Simulation summary

crystal & case & functional & remark & energy of the heaped or upright form less the flat-lying form [eV] \\
\hline
a 4-atom Ru cluster on TiN(111), with a full layer of O in the places of the next N, and H on one O in three & unreacted with the surface & RPBE & the same calculation in r2SCAN+rVV10 missed its lab check; rests on an intact structure that is metastable against reacting with the surface; the flat form may be barely stable, or a saddle; its magnetic state differs between methods; an idealized termination & -2.54 \\
cluster of 4 In atoms on a MoS2 monolayer & unreacted with the surface & DFT-PBEsol & the same calculation in r2SCAN+rVV10 missed its lab check; a larger cell may hold a lower, longer shape & 0.60 \\
Ru_6 cluster on the clean α-Al2O3(0001) surface & unreacted with the surface & DFT-PBEsol & the same calculation in r2SCAN+rVV10 missed its lab check; the flat form isn't level & 0.34 \\
cluster of 5 Ta atoms on Ru(0001) & unreacted with the surface & r2SCAN+rVV10 & this method missed its lab check; the program warned about an electronic state & 1.54 \\